First-principles data

a 4-layer stack of BN in Ab Bc Cb Ba stacking (site order: bottom to top, uppercase = anion) was studied in DFT (LDA) (remark: not checked against measurements; the LDA lacks long-range dispersion), where its interlayer binding energy (per interface) equals 10.21 meV/Å². a 5-layer stack of WS2 in AbA CaC AcA CaC AcA stacking (site order: bottom to top, uppercase = anion) was studied in DFT (LDA) (remark: not checked against measurements; the LDA lacks long-range dispersion), where its interlayer binding energy (per interface) equals 12.52 meV/Å². a 4-layer MoS2 slab with an AbA-CaC-AcA-CbC stacking sequence (site order: bottom to top, uppercase = anion) was studied in r2SCAN+rVV10 (remark: not checked against measurements), where its interlayer binding energy (per interface) equals 22.12 meV/Å², its electrostatic potential step (vacuum above minus below) equals 0.0 mV and its out-of-plane 2D polarization (positive upward) equals 0.000 pC/m.